Sc3GeTe2 (space group Immm) by PET-OMAD-S (machine-learned potential) -> shear modulus (Hill average) 45.80 GPa, Young's modulus (Hill average) 112.5 GPa, Poisson's ratio (Hill average) 0.229, longitudinal speed of sound in a polycrystal 4.843 km/s, transverse speed of sound in a polycrystal 2.873 km/s, elastic Debye temperature 332.7 K
ScAuZnAl (space group F-43m, no. 216) by PET-OMAD-S (machine-learned potential) -> shear modulus (Hill average) 28.22 GPa, Young's modulus (Hill average) 77.64 GPa, elastic constant C11 119.6 GPa, elastic constant C12 96.07 GPa, elastic constant C44 50.02 GPa, Poisson's ratio (Hill average) 0.376
Mg2BN2I (space group C2/c, no. 15) by MACE-MPA-0 (machine-learned potential) -> shear modulus (Hill average) 31.87 GPa, Young's modulus (Hill average) 80.52 GPa, Poisson's ratio (Hill average) 0.263, longitudinal speed of sound in a polycrystal 5.368 km/s, transverse speed of sound in a polycrystal 3.043 km/s, elastic Debye temperature 390.0 K
CoIr2Si6 (space group P-3m1, no. 164) by PET-OMat-S (machine-learned potential) -> shear modulus (Hill average) 44.28 GPa, Young's modulus (Hill average) 122.3 GPa, elastic constant C11 225.9 GPa, elastic constant C12 117.9 GPa, elastic constant C13 162.2 GPa, elastic constant C33 220.1 GPa
Al2Ga2SiO8 (space group C2/m, no. 12) by MACE-MPA-0 (machine-learned potential) -> shear modulus (Hill average) 97.38 GPa, Young's modulus (Hill average) 245.9 GPa, highest zone-centre vibration of the computed cell 828.5 cm⁻¹, energy of mixing from Al4SiO8 and Ga4SiO8 in the C2/m structure -8.937 meV/atom, Poisson's ratio (Hill average) 0.263, longitudinal speed of sound in a polycrystal 8.313 km/s
CaCdF4 (space group Pmmn, no. 59), superlattice with a 2 + 2 repeat by PET-MAD-S 1.6 (machine-learned potential) -> shear modulus (Hill average) 32.97 GPa, Young's modulus (Hill average) 88.88 GPa, Poisson's ratio (Hill average) 0.348, longitudinal speed of sound in a polycrystal 5.434 km/s, transverse speed of sound in a polycrystal 2.626 km/s, elastic Debye temperature 371.6 K
FrCdCl3 (space group P63/mmc, no. 194) by PBEsol -> shear modulus (Hill average) 4.16 GPa, Young's modulus (Hill average) 11.38 GPa, elastic constant C11 25.69 GPa, elastic constant C12 9.38 GPa, elastic constant C13 5.57 GPa
Be2Hg2Zn3Te7 (space group R3m, no. 160) by PET-OMat-S (machine-learned potential) -> shear modulus (Hill average) 18.50 GPa, Young's modulus (Hill average) 48.42 GPa, elastic constant C11 67.14 GPa, elastic constant C12 27.04 GPa, elastic constant C13 26.82 GPa, elastic constant C33 86.33 GPa
AlB4N5 (space group I-4, no. 82) by PET-OMAD-S (machine-learned potential) -> shear modulus (Hill average) 253.8 GPa, Young's modulus (Hill average) 602.0 GPa, elastic constant C11 613.4 GPa, elastic constant C12 142.1 GPa, elastic constant C13 192.2 GPa, elastic constant C33 595.5 GPa
LiAg2NbS4 (space group P-42m, no. 111) by PET-OMat-S (machine-learned potential) -> shear modulus (Hill average) 16.65 GPa, Young's modulus (Hill average) 39.77 GPa, elastic constant C11 60.34 GPa, elastic constant C12 6.44 GPa, elastic constant C13 6.73 GPa, elastic constant C33 38.49 GPa
Ni2AuIn3 (space group Cmmm) by MACE-MPA-0 (machine-learned potential) -> shear modulus (Hill average) 38.05 GPa, Young's modulus (Hill average) 99.70 GPa, Poisson's ratio (Hill average) 0.310, longitudinal speed of sound in a polycrystal 3.836 km/s, transverse speed of sound in a polycrystal 2.012 km/s, elastic Debye temperature 249.3 K
Nb2W2O11 (space group R-3m) by rVV10 -> shear modulus (Hill average) 24.46 GPa, Young's modulus (Hill average) 63.61 GPa, elastic constant C11 144.7 GPa, elastic constant C12 73.72 GPa, elastic constant C13 31.54 GPa
ordered Cd0.6Hg0.2Zn0.2S0.2Te0.8 (space group Cm, no. 8) by Stillinger-Weber (force field) -> shear modulus (Hill average) 19.79 GPa, Young's modulus (Hill average) 52.28 GPa, highest zone-centre vibration of the computed cell 387.4 cm⁻¹, energy of mixing from Cd4ZnSTe4 and Hg4ZnSTe4 in the Cm structure 7.093 meV/atom, Poisson's ratio (Hill average) 0.321, longitudinal speed of sound in a polycrystal 3.478 km/s
IrPtGe (space group F-43m, no. 216) by PET-OMat-S (machine-learned potential) -> shear modulus (Hill average) 69.37 GPa, Young's modulus (Hill average) 186.4 GPa, elastic constant C11 354.6 GPa, elastic constant C12 121.0 GPa, elastic constant C44 48.27 GPa, Poisson's ratio (Hill average) 0.344
In6P2As3Sb (space group P-4m2, no. 115) by PBEsol -> shear modulus (Hill average) 26.16 GPa, Young's modulus (Hill average) 67.96 GPa, elastic constant C11 95.82 GPa, elastic constant C12 29.17 GPa, elastic constant C13 44.58 GPa, elastic constant C33 78.90 GPa
barium hexafluoronickelate(IV) (BaNiF6) (space group R-3, no. 148) by r2SCAN -> shear modulus (Hill average) 20.66 GPa, Young's modulus (Hill average) 53.83 GPa, elastic constant C11 86.73 GPa, elastic constant C12 29.51 GPa, elastic constant C13 22.55 GPa